Simulation summary

| Crystal | Space group | Case | Method | Remark | Result |
|---|---|---|---|---|---|
| BaSrZr2O6 | Pmm2 | uniaxial [001] strain of -3% | DFT (PBEsol) | - | energy difference ΔE with respect to the unstrained lattice 10.86 meV per atom; uniaxial stress (+ tensile, − compressive) -8.864 GPa |
| GeO2 | I-4m2 | +1% biaxial strain in the (100) plane | DFT (PBE) | - | energy difference ΔE with respect to the unstrained lattice 0.342 meV per atom; mean in-plane stress σ_∥ (positive = tensile) 0.443 GPa |
| Pt2NiCuAl5 | P3m1 | +0.75% uniaxial strain along [0001] | PET-MAD-S 1.6 (machine-learned potential) | - | energy difference ΔE with respect to the unstrained lattice 0.259 meV per atom; uniaxial stress (+ tensile, − compressive) 0.693 GPa |
| WMoReS6 | - | free-standing 2D crystal, uniaxially strained in-plane by +2.4%, normal to a shortest lattice vector, remaining dimensions unchanged | PET-OMat-S (machine-learned potential) | - | energy difference ΔE with respect to the unstrained lattice 6.490 meV per atom; uniaxial stress (tension positive) 2.828 N/m |
| WSiC2 | P3m1 | biaxial ε_∥ = -3%, (0001) plane | SevenNet-0 (machine-learned potential) | - | energy difference ΔE with respect to the unstrained lattice 20.26 meV per atom; mean in-plane stress σ_∥ (positive = tensile) -10.26 GPa |
| CoSe | P63/mmc | uniaxial [0001] strain of +1.5% | CHGNet 0.3.0 (machine-learned potential) | doubtful: it relaxed to a cell whose proportions differ from the given one's by over 8% | energy difference ΔE with respect to the unstrained lattice 1.151 meV per atom; uniaxial stress (+ tensile, − compressive) 1.255 GPa |
| Sb2SeTe2 | - | free-standing 2D crystal, uniaxial Δa/a_0 = +1.5%, with a the shortest lattice vector | SevenNet-0 (machine-learned potential) | - | energy difference ΔE with respect to the unstrained lattice 0.621 meV per atom; uniaxial stress (tension positive) 0.430 N/m |
| YGaAl2O6 | R32 | biaxial ε_∥ = +1%, (0001) plane | SevenNet-l3i5 (machine-learned potential) | - | energy difference ΔE with respect to the unstrained lattice 2.530 meV per atom; mean in-plane stress σ_∥ (positive = tensile) 3.763 GPa |
| Pd3Ni5Si8 | Pm | +1.5% biaxial strain in the (010) plane | MACE-MPA-0 (machine-learned potential) | - | energy difference ΔE with respect to the unstrained lattice 2.713 meV per atom; mean in-plane stress σ_∥ (positive = tensile) 2.237 GPa |
| TlAl2CAs | P4mm | biaxial ε_∥ = +1%, (001) plane | PET-OMat-S (machine-learned potential) | - | energy difference ΔE with respect to the unstrained lattice 1.580 meV per atom; mean in-plane stress σ_∥ (positive = tensile) 1.271 GPa |
| Si2GeSn | P-4m2 | biaxial ε_∥ = +1%, (110) plane | GFN1-xTB (tight binding) | - | energy difference ΔE with respect to the unstrained lattice 1.475 meV per atom; mean in-plane stress σ_∥ (positive = tensile) 0.939 GPa |
| spinel NiCo2S4 | - | +1.6% strain along [110], no Poisson relaxation | PET-OMat-S (machine-learned potential) | - | energy difference ΔE with respect to the unstrained lattice 1.741 meV per atom; uniaxial stress (+ tensile, − compressive) 2.811 GPa |
| Cd2STe | P3m1 | uniaxial [11-20] strain of +0.5% | PET-OMAD-S+D3(BJ) (machine-learned potential) | - | energy difference ΔE with respect to the unstrained lattice 0.084 meV per atom; uniaxial stress (+ tensile, − compressive) 0.196 GPa |
| Ba2ZrTiO6 | P4/mmm | -1.5% strain along [001], no Poisson relaxation | DFT (PBEsol) | - | energy difference ΔE with respect to the unstrained lattice 3.419 meV per atom; uniaxial stress (+ tensile, − compressive) -5.259 GPa |
| Fe2Co3Pt3 | P4mm | +0.5% uniaxial strain along [100] | PET-OMat-S (machine-learned potential) | - | energy difference ΔE with respect to the unstrained lattice 0.155 meV per atom; uniaxial stress (+ tensile, − compressive) 0.750 GPa |
| NbNi9Al2 | P4/mmm | uniaxial [100] strain of +1.5% | DFT (r2SCAN) | - | energy difference ΔE with respect to the unstrained lattice 1.326 meV per atom; uniaxial stress (+ tensile, − compressive) 2.718 GPa |
| Ga3PAs2 | Pmm2 | biaxial ε_∥ = +1%, (100) plane | GFN1-xTB (tight binding) | - | energy difference ΔE with respect to the unstrained lattice 1.710 meV per atom; mean in-plane stress σ_∥ (positive = tensile) 1.179 GPa |
| RbCdSb | P4/nmm | biaxial ε_∥ = +2.4%, (001) plane | optB88-vdW | doubtful | energy difference ΔE with respect to the unstrained lattice 4.764 meV per atom |
| InGa2PAs2 | P3m1 | -2.4% uniaxial strain along [1-100] | GFN1-xTB (tight binding) | - | energy difference ΔE with respect to the unstrained lattice 3.239 meV per atom; uniaxial stress (+ tensile, − compressive) -1.804 GPa |
| C | Fd-3m | +1% biaxial strain in the (001) plane, other dimensions held | PET-MAD-S 1.6 (machine-learned potential) | - | energy difference ΔE with respect to the unstrained lattice 3.741 meV per atom; mean in-plane stress σ_∥ (positive = tensile) 10.63 GPa |
| Sr2TiSnO6 | Fm-3m | uniaxial [110] strain of -0.8% | PET-OMat-S (machine-learned potential) | - | energy difference ΔE with respect to the unstrained lattice 0.588 meV per atom; uniaxial stress (+ tensile, − compressive) -1.808 GPa |
| HfZr3Se8 | P-3m1 | +1% biaxial strain in the (0001) plane | DFT (LDA) | - | energy difference ΔE with respect to the unstrained lattice 2.181 meV per atom; mean in-plane stress σ_∥ (positive = tensile) 1.441 GPa |
| Hg3ZnSe2TeS | Pm | biaxial ε_∥ = +2%, (001) plane | Stillinger-Weber (force field) | - | energy difference ΔE with respect to the unstrained lattice 6.185 meV per atom; mean in-plane stress σ_∥ (positive = tensile) 1.796 GPa |
| MoGaAs | I4mm | biaxial ε_∥ = +0.8%, (110) plane | PET-OMAD-S (machine-learned potential) | - | energy difference ΔE with respect to the unstrained lattice 2.192 meV per atom; mean in-plane stress σ_∥ (positive = tensile) 2.920 GPa |
| 1T-SnSe2 | P-3m1 | ε_biax = +2% in the (0001) plane, all other strains zero | PBE+D3(BJ) | - | energy difference ΔE with respect to the unstrained lattice 7.571 meV per atom; mean in-plane stress σ_∥ (positive = tensile) 2.416 GPa |
| ilmenite-type ZnGeO3 | R-3 | -1% uniaxial strain along [1-100] | rigid-ion Morse (force field) | - | energy difference ΔE with respect to the unstrained lattice 0.960 meV per atom; uniaxial stress (+ tensile, − compressive) -3.169 GPa |
| Mo4Se7S | - | sheet, -1% biaxial strain in its plane | GFN1-xTB (tight binding) | - | energy difference ΔE with respect to the unstrained lattice 1.973 meV per atom; mean in-plane stress (σ_xx + σ_yy)/2 (negative in compression) -0.992 N/m |
| W3Mo2 | C2/m | +1% biaxial strain in the (010) plane | PET-OMAD-S (machine-learned potential) | - | energy difference ΔE with respect to the unstrained lattice 4.147 meV per atom; mean in-plane stress σ_∥ (positive = tensile) 4.143 GPa |
| NbAs | I41md | ε_biax = +2% in the (110) plane, all other strains zero | SCAN | - | energy difference ΔE with respect to the unstrained lattice 19.04 meV per atom; mean in-plane stress σ_∥ (positive = tensile) 7.417 GPa |
| Pb2ScNbO6 | Amm2 | +1% uniaxial strain along [100] | PET-OMAD-S+D3(BJ) (machine-learned potential) | - | energy difference ΔE with respect to the unstrained lattice 0.801 meV per atom; uniaxial stress (+ tensile, − compressive) 1.891 GPa |
| Ag2Cu2Al3 | I4mm | biaxial ε_∥ = +1%, (001) plane | SevenNet-l3i5 (machine-learned potential) | doubtful: it relaxed to a cell whose proportions differ from the given one's by over 8% | energy difference ΔE with respect to the unstrained lattice 0.383 meV per atom; mean in-plane stress σ_∥ (positive = tensile) 0.443 GPa |
| TlSe-type InGaSe2 | I4/mcm | -4.5% biaxial strain in the (100) plane, other dimensions held | PET-OMAD-S (machine-learned potential) | - | energy difference ΔE with respect to the unstrained lattice 30.12 meV per atom; mean in-plane stress σ_∥ (positive = tensile) -4.963 GPa |